Calculated properties

formula, case, theory, remark, change in oxygen K-edge X-ray absorption onset energy from that of the same atom without the defect [eV], O K-edge absorption centroid shift relative to the same atom without the defect [eV]
amorphous Ga-Zn mixed oxide with a molar Ga-to-Zn ratio of 1:5, "O atom (neighbours Ga at 1.85 Å (which has 4 O), Zn at 1.97 Å (4 O), Zn at 2.01 Å (4 O), Zn at 2.03 Å (3 O); 3.35 Å from the defect) at an O vacancy (charge 0; the missing O was bonded to 4 Zn; nearest metals Zn at 1.5 Å, Zn at 1.7 Å, Zn at 2.4 Å, Zn at 2.9 Å and Zn at 3.0 Å)", r2SCAN with half a core hole, such values missed their lab check; a learned potential made the glass; includes a lasting rearrangement of the glass, -0.18, -0.10